Calculated properties

formula & system & method & remark & result \\
\hline
a bilayer of boron phosphide on WSSe (Se-W-S from the bottom) in AbA Ba stacking & sites lettered from the bottom, anions in capitals, strained to a common lattice & r2SCAN+rVV10 & not checked against measurements & distance from the top atomic plane of the lower layer to the bottom atomic plane of the upper layer 3.544 Å; change in electrostatic potential from the bottom vacuum to the top vacuum -664.5 mV; rigid-layer shear (C) mode frequency 11.6 cm^-1; rigid-layer breathing mode frequency 50.2 cm^-1; interlayer electron transfer (bottom to top) -3.52 ×10¹² cm⁻² \\
bilayer of BiTeBr (Te-Bi-Br from the bottom) on BiTeBr (Br-Bi-Te from the bottom) in AcB CbA stacking & stacking notation starts at the bottom, capitals mark anions & r2SCAN+rVV10 & not checked against measurements & distance from the top atomic plane of the lower layer to the bottom atomic plane of the upper layer 3.373 Å; rigid-layer shear (C) mode frequency 10.8 cm^-1; rigid-layer breathing mode frequency 22.4 cm^-1 \\